Simulation summary

compound	system	theory	remark	result
atomic N adsorbed on bare wurtzite ZnO(10-10)	coverage 0.75 per nm²	r²SCAN+rVV10	a bond of the surface opens	shortest bond from adsorbate N to surface Zn 1.94 Å; shortest bond from adsorbate N to surface O 1.33 Å
Ta(NMe2)5 adsorbed on bare amorphous InGaZnO4	coverage 0.86 × 10¹⁴ cm⁻², molecular state	r²SCAN+rVV10	partly dissociated, with a bond stretched by over 18%; one small patch, and a learned potential made the glass; at best metastable, as a reacted form is lower in r2SCAN+rVV10; a bond of the surface opens	shortest bond from adsorbate N to surface Zn 1.99 Å; shortest bond from adsorbate Ta to surface O 1.92 Å; shortest bond from adsorbate N to surface Ga 1.91 Å; largest change in Ta-N bond length on adsorption 0.495 Å; largest change in C-N bond length on adsorption 0.037 Å; largest change in C-H bond length on adsorption -0.018 Å